{"formula": "monoclinic zirconium dioxide", "case": "pair made of a Nb dopant on a Zr site and a vacant O site, charge -2, spin 1/2, on the O site with 4 Zr at a mean 2.21 Å, about C1 symmetry, nucleus: Zr with 6 O at 2.11 to 2.24 Å, 3.12 Å from the atom with the most spin", "xc": "PBEsol on HSE06 geometries", "remark": "not checked against measurements", "⁹¹Zr quadrupole coupling constant CQ [MHz]": -43.1}
{"formula": "an O vacancy with added H and OH near the interface of GeO2 on Ge(001)", "case": "0.4 Å into the amorphous GeO2 from interface 1", "xc": "HSE06", "remark": "one site in one model; one charge is only metastable; a lower structure may be missing; this method missed its lab check", "thermodynamic transition level ε(+2/+1) relative to the Ge valence band maximum [eV]": 0.95, "thermodynamic transition level ε(+2/0) relative to the Ge valence band maximum [eV]": -0.08, "thermodynamic transition level ε(+1/0) relative to the Ge valence band maximum [eV]": -1.11}
{"formula": "the gas-phase ligand exchange Ti(N(CH3)2)3Cp + AlH3 → TiH(N(CH3)2)3 + AlH2Cp", "xc": "ωB97X-D3(BJ)", "distance between the Ti and C atoms of the reacting bond in the first reactant [angstrom]": 2.39, "Mayer bond index for the Ti-C bond that reacts in the first reactant": 1.74, "Ti partial charge in the first reactant (Hirshfeld scheme) [e]": 0.44, "separation between the Al and H atoms of the second reactant's reacting bond [angstrom]": 1.59, "MBO of the reacting Al–H bond in reactant 2": 0.95, "Hirshfeld charge at the Al center of the second reactant [e]": 0.49}
{"formula": "monoclinic HfO2", "sg": "P21/c", "case": "Ba on Hf's site next to F on O's site, on the O site with 3 Hf neighbours at a mean 2.08 Å, net spin 0 μB at charge +1 and 1 μB at charge 0", "xc": "r²SCAN", "remark": "one charge is never the lowest (negative U)", "mass-weighted atomic displacement between the relaxed +1 and 0 charge states [amu^½ Å]": 5.01, "largest atom displacement on changing charge state, +1/0 [angstrom]": 0.47}